ordered Sn0.5Ge0.5O2 (space group Pmn21, no. 31), +1.12% [001]/[100] shear strain / HSE06@PBE / calculated lowest direct band-gap energy E_dir: 2.366 eV
ordered NaCl0.75Br0.25 (space group I4/mmm, no. 139) / PW91 / calculated lowest direct band-gap energy E_dir: 4.730 eV
Ag3YBr6 (space group Fm-3m) / MS2 / calculated lowest direct band-gap energy E_dir: 0.991 eV
Ga2InN3 (space group Cm, no. 8) / HSE06@PBE / calculated lowest direct band-gap energy E_dir: 1.851 eV
BiAlO3 (space group R3c, no. 161), in the unit cell of ScBiO3 / TPSS / calculated lowest direct band-gap energy E_dir: 3.321 eV
Hg2CdTe3 (space group C2, no. 5), uniaxial [100] strain of +1.5% / HSE06@PBE / calculated lowest direct band-gap energy E_dir: 0.966 eV
K3Ta2NbO9 (space group P4/mmm), +2.25% shear strain between [100] and [001] / PBE0@PBE / calculated lowest direct band-gap energy E_dir: 4.706 eV
ordered PbS0.5Se0.5, two-dimensional (2D) nanosheet, -1% in-plane uniaxial strain perpendicular to the shortest lattice vector / LDA / calculated lowest direct band-gap energy E_dir: 1.306 eV
ordered Ge0.9Si0.1 (space group R3m, no. 160) / GFN1-xTB (tight binding) (remark: doubtful: the gap is so narrow that the bands may be crossed or inverted) / calculated lowest direct band-gap energy E_dir: 0.057 eV
Ga2TeSe, sheet / HSE06@PBE / calculated lowest direct band-gap energy E_dir: 1.987 eV
ZrAl2O5 (space group Cmcm, no. 63) / HSE03 / calculated lowest direct band-gap energy E_dir: 6.371 eV
ordered K1.5Na0.5SO4 (space group P-3m1, no. 164), +2.4% biaxial strain parallel to (10-10) / PBEsol / calculated lowest direct band-gap energy E_dir: 5.375 eV